hydroxylated α-phase Al$_2$O$_3$(0001) at 15.3 bridging OH per nm², reaction O-AlMeCl* + N2O → O-AlCl(OMe)* + N2 (oxidant's insertion; following O-H* + AlMe2Cl → O-AlMeCl* + CH4; the grafted Al is bonded to one O and two OH of the surface), 1.37 nm² cell by r²SCAN+rVV10 (remark: not checked against measurements) → reaction barrier with respect to the adsorbed initial state 1.61 eV, energy of the transition state with respect to the infinitely separated reactants 1.23 eV, E(TS) − E(adsorbed products) 4.89 eV, effective barrier with desorption included (largest climb from any state to a later one along the reaction path) 1.61 eV
α-cristobalite SiO$_2$(101) with 4.9 Q3 silanols (single Si-OH) per nm², reaction O-Cu(hfac)* + H2O → O-Cu(OH)* + Hhfac (co-reactant's ligand exchange; following O-H* + Cu(hfac)2 → O-Cu(hfac)* + Hhfac; the grafted Cu is bonded to one O of the surface), 1.63 nm² cell by HSE06-D3(BJ)//r²SCAN+rVV10 (remark: r2SCAN+rVV10 missed its lab check on barriers; a higher saddle may lie on the way) → energy barrier measured from the adsorbed state 1.39 eV, TS energy vs. separated reactants 0.40 eV, reverse activation barrier measured from the adsorbed final state 0.05 eV, overall reaction barrier, maximum energy rise from any state to a subsequent state, including product desorption 1.84 eV
β-Si$_3$N$_4$(0001) surface with 6.0 NH$_2$/nm² and 6.0 NH/nm², reaction N-AlMe(OiPr)* + N2H4 → N-Al(OiPr)(NHNH2)* + CH4 (co-reactant's ligand exchange; following N-H* + AlMe2(OiPr) → N-AlMe(OiPr)* + CH4; the grafted Al is bonded to one N and two NH2 of the surface), 1.50 nm² cell by RPBE//r²SCAN+rVV10 (remark: r2SCAN+rVV10 missed its lab check on barriers; a lower path may exist) → largest minimum-to-saddle energy rise 1.56 eV, energy of the transition state with respect to the infinitely separated reactants 0.82 eV, barrier of the reverse reaction (largest minimum-to-saddle energy rise) 2.04 eV
diamond(100)-(2×1), with one F on each dimer atom, etch step H(g) → H (on its neighbour C), with the surface's C-C parted (the first reaction of H• near the C-C back bond of (*C)2(*CF)CF), 1.01 nm² cell by rev-vdW-DF2//r²SCAN+rVV10 (remark: r2SCAN+rVV10 missed its lab check on barriers; a higher saddle may lie on the way; another bond may react more easily; semilocal DFT tends to lower or remove radicals' barriers) → energy barrier from the adsorbed state 1.39 eV, E$_{TS}$ relative to the separated reactants 1.35 eV, energy barrier for the back reaction 0.80 eV
Ge(111), with one Br on each top Ge atom, etch step (*Ge)3GeBr + HF(g) → (*Ge)3GeF + HBr(g) (HF replacing Br), 1.25 nm² cell by HSE06-D3(BJ)//r²SCAN+rVV10 (remark: r2SCAN+rVV10 missed its lab check on barriers; a higher saddle may lie on the way) → energy barrier from the adsorbed state 1.66 eV, E$_{TS}$ relative to the separated reactants 1.49 eV, reverse reaction barrier with the products still adsorbed 1.09 eV
InF3(01-12), ligand transfer F* + B(CH3)3 → CH3* + BF(CH3)2, which hands CH3 to a top In atom (originally bonded to 6 F), 1.17 nm² cell by RPBE//r²SCAN+rVV10 (remark: r2SCAN+rVV10 missed its lab check on barriers) → energy barrier from the adsorbed state 0.06 eV, E$_{TS}$ relative to the separated reactants 0.49 eV, reverse reaction barrier with the products still adsorbed 0.63 eV
tetragonal SrTiO$_3$(001) (clean, SrO-terminated), etch step CF4(g) → CF3 (on 1 O and 1 Sr) + F (on 4 Sr and 1 Ti), with the surface's Ti-O, Sr-O and Sr-O parted (CF4 breaking its C-F bond), 1.21 nm² cell by r²SCAN+rVV10 (remark: not checked against measurements) → energy barrier from the adsorbed state 1.53 eV, E$_{TS}$ relative to the separated reactants 1.23 eV, energy barrier for the back reaction 4.58 eV, overall barrier height, max(E$_j$ − E$_i$) for state j after state i 1.53 eV
hydroxylated m-HfO$_2$($\bar{1}$11) with 2.3 terminal and 2.3 bridging OH groups per nm², reaction O-H* + Sb(NMe2)3 → O-Sb(NMe2)2* + HNMe2 (first ligand exchange), 1.31 nm² cell by HSE06-D3(BJ)//r²SCAN+rVV10 (remark: r2SCAN+rVV10 missed its lab check on barriers; the barrier may be largely the molecule's release from another site) → energy barrier measured from the adsorbed state 0.39 eV, TS energy vs. separated reactants -1.55 eV, reverse activation barrier measured from the adsorbed final state 0.57 eV, overall reaction barrier, maximum energy rise from any state to a subsequent state, including product desorption 0.39 eV
Si(100)-(2×1), with one H on each dimer atom, reaction Si-H* + AlH3(NMe3) → Si-AlH2(NMe3)* + H2 (ligand exchange on a hydrogen-ended surface), 1.18 nm² cell by rev-vdW-DF2//r²SCAN+rVV10 (remark: not checked against measurements) → reaction barrier with respect to the adsorbed initial state 1.13 eV, energy of the transition state with respect to the infinitely separated reactants 0.68 eV, E(TS) − E(adsorbed products) 1.24 eV
Si$_{0.5}$Ge$_{0.5}$(100) 2×1 with a single F bonded to each dimer atom, etch step F2(g) → F (on a further Ge and a further Si) + F (on the site's own Si), with the surface's Ge-Si parted (the first reaction of F2 near the Si-Ge dimer bond of (*Ge)2(*GeF)SiF), near the site: one Ge atom starts bonded to F at 1.74, Si at 2.40, Si at 2.41, Si at 2.46 Å, 1.22 nm² cell by rev-vdW-DF2//r²SCAN+rVV10 (remark: r2SCAN+rVV10 missed its lab check on barriers; another bond may react more easily; one random arrangement of the alloy; the saddle may be that of another motion) → energy barrier from the adsorbed state 0.04 eV, E$_{TS}$ relative to the separated reactants -0.09 eV, energy barrier for the back reaction 6.59 eV, overall barrier height, max(E$_j$ − E$_i$) for state j after state i 0.04 eV
uncovered In$_{0.5}$Ga$_{0.5}$As (110) crystal face, etch step CHF3(g) → CHF2 (on 1 As) + F (on 1 Ga) (CHF3 breaking its C-F bond), 1.46 nm² cell by RPBE//r²SCAN+rVV10 (remark: not checked against measurements; the alloy is an ordered stand-in) → activation energy E$_a$ with respect to the adsorbed reactant state 1.48 eV, E$_{TS}$ (relative to separated reactants) 1.59 eV, energy barrier for the reverse reaction 1.71 eV, E$_a$,overall (largest value of later-state energy minus earlier-state energy) 1.59 eV
bare rutile SnO2(110), ligand transfer O* + CF4 → O-CF3* + F*, which hands F to a top Sn atom (originally bonded to 5 O), 1.29 nm² cell by RPBE//r²SCAN+rVV10 (remark: not checked against measurements; sensitive to the slab's thickness) → energy barrier from the adsorbed state 1.92 eV, E$_{TS}$ relative to the separated reactants 2.15 eV, energy barrier for the back reaction 3.06 eV, overall barrier height, max(E$_j$ − E$_i$) for state j after state i 2.15 eV
silicon-rich amorphous SiN:H containing 13 at.% hydrogen (modeled as Si$_{52}$N$_{56}$H$_{16}$), reaction Si-Si + NH3 → Si-NH2 + H-Si of one molecule with one Si-Si bond, at the bond with the lowest transition state found by r²SCAN on r²SCAN+rVV10 geometries (remark: barely checked against measurements; the glass is a bond-switching model; probably about 0.2 eV too low, to judge by coupled cluster on molecules; a higher saddle may lie on the way) → barrier height from the molecule's lowest-energy configuration adjacent to the bond 1.05 eV
unpassivated Ag(111) surface, reaction H2 → H* + H* (dissociative adsorption), 1.15 nm² cell by rev-vdW-DF2//r²SCAN+rVV10 (remark: r2SCAN+rVV10 missed its lab check on barriers) → energy barrier measured from the adsorbed state 1.19 eV, TS energy vs. separated reactants 1.17 eV, activation energy for the back reaction 0.47 eV, overall kinetic barrier (largest cumulative energy climb between any state and a later one) 1.19 eV
uncovered GaAs (110) crystal face, etch step (*As)(*Br)GaBr2 → the surface without it + GaBr3(g) (GaBr3 leaving; once the site has reacted with 3 Br2), 1.35 nm² cell by r²SCAN+rVV10 (remark: not checked against measurements; no saddle was found) → E$_a$ 1.11 eV
F-terminated β-Ga$_2$O$_3$(010) (11.6 F/nm²), ligand transfer F* + TiCl4 → Cl* + TiFCl3, which hands Cl to a top Ga atom (originally bonded to 3 F and 2 O; already with 2 Cl in place of as many F), 1.37 nm² cell by rev-vdW-DF2//r²SCAN+rVV10 (remark: r2SCAN+rVV10 missed its lab check on barriers; no saddle was found; the ligand ends on another atom; the surface is metastable, as it has a lower form) → energy barrier from the adsorbed state 0.51 eV